Simulation summary

| Crystal | Functional | Energy relative to the lonsdaleite phase [meV atom⁻¹] |
|---|---|---|
| R8 Si | PW91 | 156.2 |